First-principles data

compound	space group	system	functional	remark	result
Er-substituted polar orthorhombic Hf0.5Zr0.5O2 with Er on 6.25% of cation sites and 1.56% of the O sites vacant to compensate it	-	zero stress, one Hf15Zr15Er2O63 special quasirandom structure (SQS)	LDA	not checked against measurements	average high-frequency dielectric constant ε_∞ 5.25
fully passivated Ge(100)-2×1 with one OH on each dimer atom along one side of the row and one H on each along the other	-	band of the umbrella of CH3 bonded to N (3 modes per cell) at the reacting site after the step O-H* + Hf(NEtMe)4 → O-Hf(NEtMe)3* + HNEtMe, cell area 1.3 nm²	rev-vdW-DF2	not checked against measurements; the product may have lower forms	surface-normal component of the infrared intensity per cell 0.2 km/mol
the transition state of the gas-phase ligand exchange MoO2Br2 + SiH2I2 → MoO2BrI + SiH2BrI	-	singlet path	ωB97X-D3(BJ)	-	magnitude of the imaginary vibrational frequency 88 cm-1; Hirshfeld charge of the first reactant fragment -0.05 e
lone iridium adatom on suspended monolayer 1H-WSe2 with a tungsten monovacancy	-	-	r2SCAN+rVV10	this method missed its lab check	binding energy at the global-minimum site with respect to the free atom, positive if bound 9.84 eV; energy at the penetration transition state, referenced to the free atom -5.31 eV; relative energy of the deepest site (zero: Ir atom in its bulk) -2.25 eV; energy of the penetration transition state referenced to bulk Ir 2.27 eV; energy change from an adatom on the pristine sheet to the most stable site -7.29 eV; saddle-point energy for permeation through the sheet, relative to an adatom on the pristine sheet -2.76 eV
Al/Al(111), single adatom at a B-type step with alternating Al and Sb edge atoms	-	-	r2SCAN+rVV10	this method missed its lab check on barriers; the added element's arrangement is assumed	energy barrier for adatom hops across the upper terrace 0.079 eV
amorphous indium gallium zinc oxide with an atomic ratio of In:Ga:Zn = 4:1:1	-	In atom (bonded to 5 O; 3.53 Å from the defect) at interstitial H (charge -1; as a hydroxyl; nearest metals In at 2.6 Å, In at 2.6 Å, Zn at 2.7 Å, In at 2.8 Å and In at 2.8 Å)	LAK on r2SCAN geometries	such values missed their lab check, which had only other elements; a learned potential made the glass; metals trap two of the electrons, and in HSE06 such forms are almost never as stable as charge +1	C_Q(¹¹⁵In) 161 MHz
2H-molybdenum diselenide	-	Sb at the Mo position (Sb(Mo))	r2SCAN+rVV10 with HSE06 band edges	this method missed its lab check on levels	ZPL position for electron capture by a center of charge 0 0.89 eV; E_rel (e⁻ capture at q = 0) 0.04 eV; PL FWHM (300 K, electron capture, initial charge 0) 0.11 eV
amorphous Si3N4 surface with 4.3 F atoms and 4.3 NH groups per nm²	-	reaction HfCp(NMe2)3 → Hf(C5H5)(NMe2)2* + NMe2* (opening one of the surface's Si-N bonds; HfCp(NMe2)3 = (cyclopentadienyl)tris(dimethylamido)hafnium), 1.16 nm² supercell, gas pressure 10 Pa	transition-state theory on r2SCAN+rVV10	this method missed its lab check on sticking probabilities; a higher saddle may lie on the way; crowded by its periodic images; its edge-sharing tetrahedra may be unusually reactive; one patch of a glass that a learned potential made; the adsorbed molecule has a nearly broken bond; the saddle covers only part of the step; the slab has a lower form; with estimated vibrations	log10 of the pre-exponential factor for the reaction from the adsorbed state in s⁻¹ at 250 °C 12.5; decadic logarithm of the rate coefficient in s⁻¹ for reaction out of the adsorbed state at 250 °C 9.3
amorphous indium gallium zinc oxide with an atomic ratio of In:Ga:Zn = 2:3:1	-	O atom (bonded to 1 In and 2 Ga at 1.86 to 2.15 Å), defect-free, melt-quenched sample 2	r2SCAN with semicore states	such values missed their lab check; a learned potential made the glass	¹⁷O NMR quadrupolar coupling parameter C_Q 5.17 MHz
amorphous indium gallium zinc oxide with an atomic ratio of In:Ga:Zn = 2:1:1	-	Ga atom (bonded to 5 O at 1.86 to 2.10 Å), defect-free, melt-quenched sample 2	LAK on r2SCAN geometries	such values missed their lab check; a learned potential made the glass	C_Q(⁷¹Ga) -14.8 MHz
bare TiN(100)	-	reaction Ru(dmbd)(CO)3 → Ru(dmbd)(CO)2* + CO* (Ru(dmbd)(CO)3 = tricarbonyl(2,3-dimethylbutadiene)ruthenium) at a full inhibitor layer of butanethiol (bound by BuSH → C4H9S* + ½ H2; 5.6 per nm²), less one molecule per cell,, 1.78 nm² cell, gas at 10 Pa	transition-state theory on rev-vdW-DF2//r2SCAN+rVV10	not checked against measurements; a spectator ligand has slipped on or left its metal; from a constrained structure, not a true saddle; its electronic state is in doubt; other bonds change too; the inhibitors move aside, over an unknown barrier; the product can fall back, so it assumes a further step that takes 1 s; the reference layer relaxed to a lower form; with estimated vibrations	common logarithm of the net per-site reaction rate in s⁻¹ at 150 °C, competition from other reactions ignored -44.9; common logarithm of the net per-site reaction rate in s⁻¹ at 250 °C, competition from other reactions ignored -39.5; common logarithm of the net per-site reaction rate in s⁻¹ at 350 °C, competition from other reactions ignored -35.7
iron	Im-3m	migration of the N interstitial, FM	RPBE	this method missed its lab check on diffusivities	migration energy for three-dimensional diffusion excluding zero-point energy 0.77 eV; E_m (3D diffusion, with ZPE) 0.76 eV
Si(110) at 1 ML H coverage (one H on every top-layer Si)	-	reaction Si-H* + B2H6 → Si-B2H5* + H2, 1.25 nm² supercell, gas pressure 10 Pa	transition-state theory on ωB97M-V//r2SCAN+rVV10	r2SCAN+rVV10 missed its lab check on sticking probabilities; a lower path may exist	common logarithm of the net per-site reaction rate in s⁻¹ at 150 °C, competition from other reactions ignored -20.2; common logarithm of the net per-site reaction rate in s⁻¹ at 250 °C, competition from other reactions ignored -16.0; common logarithm of the net per-site reaction rate in s⁻¹ at 350 °C, competition from other reactions ignored -13.2; common logarithm of the net per-site reaction rate in s⁻¹ at 450 °C, competition from other reactions ignored -11.1
loss of one H atom from adsorbed CH3C(C)OH to the Rh(111) surface, leaving CH3C(C)O* and H*	-	-	harmonic transition-state theory on rev-vdW-DF2	this method missed its lab check on barriers	log10 of the forward rate constant in s⁻¹ at 200 °C 9.1; log10 of the forward rate constant in s⁻¹ at 300 °C 9.9; log10 of the forward rate constant in s⁻¹ at 400 °C 10.4; log10 of the reverse reaction rate per site in s⁻¹ at unit coverages and 300 °C 9.7
monoclinic zirconia	P21/c	Mn in an interstitial position (Mn(i))	r²SCAN	a lower state may be missing	μ_Mn in the PAW sphere at defect charge state q = +3 3.52 μB; μ_Mn in the PAW sphere at defect charge state q = +2 2.83 μB; μ_Mn in the PAW sphere at defect charge state q = -1 2.58 μB; μ_Mn in the PAW sphere at defect charge state q = -2 1.82 μB
tungsten disilicide	I4/mmm	C11b-type structure, fully relaxed shear deformation in the (011)[100] system	r²SCAN	-	change in volume when sheared to 1.4% strain 0.0 %; change in volume when sheared to 3.5% strain 0.1 %; change in volume when sheared to 7% strain 0.5 %; change in volume when sheared to 10.5% strain 1.2 %; change in volume when sheared to 14% strain 2.1 %